* near-interface hydrogen interstitial in a-Al2O3/bixbyite-In2O3(001), 0.6 Å into the amorphous Al2O3 from interface 2, bonded to 1 O at charge +1, bonded to 2 Al at charge -1: HISS (remark: one site in one model; one charge is only metastable; its depth differs with its charge; the same calculation in HSE06 missed its lab check) transition level above valence band of bixbyite In2O3 (+1/-1) 4.66 eV